Within TM, PtCo2NiGe2 (space group Pmm2) is found to have a net magnetic moment of 0.27 μB per atom.

Within PBEsol+SOC, L12 CrPd3 ([001] axis strained uniaxially by -1.5%) is found to have a net magnetic moment of 0.00 μB per atom.

MnO2 (space group Pnnm) was studied in r2SCAN+SOC, where its net magnetic moment equals 0.00 μB per atom.

TaNiCo2Cu2 (space group Imm2) was studied in LDA, where its net magnetic moment equals 0.19 μB per atom.